First-principles data

With r2SCAN on HSE06 geometries, we obtain for a complex of a N-site vacancy and a Si-on-N antisite defect in β-silicon nitride (charge -3, spin 1/2, on the N site with 3 Si at a mean 1.74 Å and the N site with 3 Si at a mean 1.74 Å, about C1 symmetry, nucleus: N with 3 Si at 1.71 to 1.86 Å, 1.86 Å from the atom with the most spin) (remark: in a test radical the isotropic part was over 25% off the all-electron value) an a_iso(¹⁴N) of 53.6 MHz and an axial part b of the ¹⁴N hyperfine interaction (A∥ = a_iso + 2b) of 2.49 MHz.